| formula | symmetry | system | functional | result |
|---|---|---|---|---|
| BaMn2As2 | I4/mmm | Sr substituting for Ba, 1 in 5 | DFT (PBEsol) | mean density of states in a window of roughly ±0.4 eV centred on E_F 0.421 states/eV per atom; net μ_spin per cell 0.000 μ_B; maximum local spin moment 3.133 μ_B |
| monoclinic Sn3S2Se4 | C2/m, #12 | 2D sheet, 1 layer | HSE06@PBE | calculated energy gap 1.61 eV |